Calculated properties

Formula  Case  Method  Remark  Binding energy (positive if bound) relative to interstitial H 4.9 Å into the amorphous InGa3Zn2O8 (Fermi level at the VBM of amorphous InGa3Zn2O8) [eV]  Binding energy (positive if bound) relative to interstitial H 4.9 Å into the amorphous InGa3Zn2O8 (Fermi level at mid-gap of amorphous InGa3Zn2O8) [eV]
N_O with added H near the a-HfO2/a-InGa3Zn2O8 interface  0.6 Å into the amorphous InGa3Zn2O8 from interface 1  HSE06  one site in one model; includes a wider rearrangement of the stack; an unsure charge correction; the passivant doesn't stay bonded at the defect; not checked against measurements  -0.33  -0.33